First-principles data

[r2SCAN] Y2WIr3 (R-3m), (10-11) surface: surface energy = 2.12 J/m2
[r2SCAN] Zr4W3Re5 (Amm2), (211) face: surface energy = 3.05 J/m2
[r²SCAN+rVV10] CdBe3Se4 (Pna2_1), (140) face: surface energy = 0.57 J/m2
[r2SCAN] AgHgVO4 (P21/c), (112) surface: surface energy = 0.47 J/m2
[r2SCAN] K2CeO3 (C2/m), (10-1) surface: surface energy = 0.45 J/m2
[r²SCAN+rVV10] Pt8Cu3Ag5 (R-3m), (10-14) surface: surface energy = 1.98 J/m2
[r²SCAN+rVV10] HgXe35 (P-6m2), (11-21) face: surface energy = 0.07 J/m2
[r2SCAN] Sr8Hf3Ge5O24 (I4/mmm), (211) surface: surface energy = 1.56 J/m2